First-principles data

According to r2SCAN meta-GGA, NaLiCdTiO4 in I-4 has a frequency of the lowest Γ-point optical mode (negative values denote imaginary frequencies) of 141.6 cm⁻¹, an ε_∞ (isotropic average) of 3.374, a n_avg (long-wavelength limit, mean over directions) of 1.837 and an optical anisotropy Δn (n_e − n_o) of 0.057.
According to HSE12, CaS2 in I4/mcm has a calculated min. direct gap of 3.409 eV.
According to r2SCAN meta-GGA, YMoN3 in Ama2 (-1.5% biaxial strain in the (010) plane) (remark: without LO-TO splitting) has an ω_max(Γ) of 938 cm⁻¹.
According to WC, Pb5Au2O8 in I4/mmm has an average volume per atom of 15.7 Å³/atom.
At the PET-OMat-S (machine-learned potential) level, PtNi7 in Fm-3m shows a formation energy from the elements of -0.03 eV atom⁻¹.
According to MS1, VAg3 in Pm-3m has an average volume per atom of 17.1 Å³/atom.
According to SevenNet-0 (machine-learned potential), BaSeCl in Immm (remark: without LO-TO splitting) has an ω_max(Γ) of 210 cm⁻¹.
At the MS2 level, Ag3AsSe4 in P-43m shows a calculated bandgap energy of 0.00 eV.
At the WC level, Ru2Rh3Al5 in P4/mmm shows a mean density of states in a window of roughly ±0.2 eV centred on E_F of 0.328 states/eV per atom.
According to r2SCAN+SOC, RbLiPtF6 in P312 has an average volume per atom of 16.5 Å³/atom.
At the PET-MAD-S 1.6 (machine-learned potential) level, Ca6Mg3CdAl2 in I4mm shows an arithmetic mean of the Voigt and Reuss shear moduli of 18.10 GPa, a Young's modulus (Voigt–Reuss–Hill average) of 45.06 GPa, a highest Γ-point phonon frequency of the simulation cell of 219.2 cm⁻¹, an alloy formation enthalpy from the P4/mmm parent compounds Ca3Mg2Al and Ca3Cd2Al of 2.502 meV per atom, an isotropic Poisson ratio (VRH) of 0.245 and a polycrystalline longitudinal sound velocity of 4.822 km s⁻¹.
At the DFT-LDA level, Ba2ZrPbO6 in I4/m (remark: without LO-TO splitting) shows an ω_max(Γ) of 744 cm⁻¹.